First-principles data

We ran PBE+U on Fe2Ge2O7Rb2 (Cm, #8) and found that its formation energy is -1.90 eV/atom.
When HfO6Sr2Zr (Amm2, #38) is calculated with MACE-MPA-0 (machine-learned potential), the formation energy is -3.44 eV/atom.
We ran GGA-PBEsol on B2Co3Pd (Fmm2, #42) and found that its formation energy is -0.15 eV/atom.
We ran MACE-MPA-0 (machine-learned potential) on A15 Nb3Pt (Pm-3n) and found that its formation energy is -0.43 eV/atom.
We ran PET-OMat-S (machine-learned potential) on CoNi2Si6 (Immm, #71) and found that its formation energy is -0.41 eV/atom.
We ran MACE-MPA-0 (machine-learned potential) on PbSnPBi (R3m) and found that its formation energy is 0.22 eV/atom.
When ordered Ta1.5Nb0.5O5 (P4mm, #99) is calculated with MACE-MPA-0 (machine-learned potential), the formation energy is -2.84 eV/atom.
We ran PBE+D3 on anti-Ruddlesden-Popper Ca4OSb2 (remark: doubtful: it includes the strain energy of another functional's geometry) and found that its formation energy is -1.69 eV/atom.